compound, space group, case, theory, remark, result
ZrO2, Pca21, "F on O's site, on the 4a site with 3 Zr + 1 O neighbours at a mean 2.23 Å", DD-RSH-CAM, this method missed its lab check on levels, zero phonon line (hole capture at charge 0) 5.80 eV; relaxation energy (hole capture at charge 0) 1.08 eV; mean phonon energy (hole capture at charge 0) 66 meV; lower bound on the Huang Rhys factor (hole capture at charge 0) 16.2; classical barrier to nonradiative capture (hole capture at charge 0) 5.19 eV; emission peak if radiative (hole capture at charge 0) 4.73 eV
C-type Y₂O₃, -, "Ta_Y, Wyckoff position 24d, coordinated by 6 O at an average distance of 2.28 Å", DD-RSH-CAM, a charge may not be stable, zero phonon line (hole capture at charge +1) 5.64 eV; relaxation energy (hole capture at charge +1) 1.25 eV; mean phonon energy (hole capture at charge +1) 75 meV; lower bound on the Huang Rhys factor (hole capture at charge +1) 16.8; classical barrier to nonradiative capture (hole capture at charge +1) 3.84 eV; emission peak if radiative (hole capture at charge +1) 4.39 eV
AlN, -, Ir_Al, DD-RSH-CAM, -, zero phonon line (hole capture at charge -1) 3.60 eV; relaxation energy (hole capture at charge -1) 0.88 eV; mean phonon energy (hole capture at charge -1) 70 meV; lower bound on the Huang Rhys factor (hole capture at charge -1) 12.5; classical barrier to nonradiative capture (hole capture at charge -1) 2.11 eV; emission peak if radiative (hole capture at charge -1) 2.72 eV
ZnTe, -, Ge_Te, HSE, -, zero phonon line (electron capture at charge -1) 1.11 eV; relaxation energy (electron capture at charge -1) 0.35 eV; mean phonon energy (electron capture at charge -1) 23 meV; lower bound on the Huang Rhys factor (electron capture at charge -1) 15.3; classical barrier to nonradiative capture (electron capture at charge -1) 0.42 eV; emission peak if radiative (electron capture at charge -1) 0.76 eV
Si₂ON₂, Cmc2₁, Er_Si, r²SCAN with HSE06 band edges + a polaron self-interaction correction, this method missed its lab check on levels, zero phonon line (electron capture at charge 0) 5.09 eV; relaxation energy (electron capture at charge 0) 1.30 eV; mean phonon energy (electron capture at charge 0) 75 meV; classical barrier to nonradiative capture (electron capture at charge 0) 2.77 eV; emission width at 300 K (electron capture at charge 0) 0.78 eV
HfZrO4, P21, "P on Zr's site, an ordered alloy", r²SCAN with HSE06 band edges, this method missed its lab check on levels, zero phonon line (hole capture at charge -1) 2.91 eV; relaxation energy (hole capture at charge -1) 1.26 eV; mean phonon energy (hole capture at charge -1) 71 meV; lower bound on the Huang Rhys factor (hole capture at charge -1) 17.7; classical barrier to nonradiative capture (hole capture at charge -1) 0.55 eV; emission width at 300 K (hole capture at charge -1) 0.75 eV
4H-SiC, P6₃mc, Mnᵢ, r²SCAN with HSE06 band edges, a lower state may be missing, zero phonon line (electron capture at charge +2) 2.15 eV; relaxation energy (electron capture at charge +2) 0.29 eV; mean phonon energy (electron capture at charge +2) 93 meV; lower bound on the Huang Rhys factor (electron capture at charge +2) 3.1; classical barrier to nonradiative capture (electron capture at charge +2) 2.99 eV; emission width at 300 K (electron capture at charge +2) 0.40 eV
cubic diamond (C), -, Pdᵢ, DD-RSH-CAM, a lower state may be missing; not converged with the cell's size; this method missed its lab check on levels, zero phonon line (hole capture at charge -1) 3.36 eV; relaxation energy (hole capture at charge -1) 0.20 eV; mean phonon energy (hole capture at charge -1) 97 meV; lower bound on the Huang Rhys factor (hole capture at charge -1) 2.0; classical barrier to nonradiative capture (hole capture at charge -1) 12.58 eV; emission peak if radiative (hole capture at charge -1) 3.16 eV